Within WC, MgZnPb4Sn4Te10 in Pm (remark: doubtful: it includes the strain energy of another functional's geometry) is found to have an energy of mixing from MgPb2Sn2Te5 and ZnPb2Sn2Te5 in the R3m structure of 11.19 meV/atom.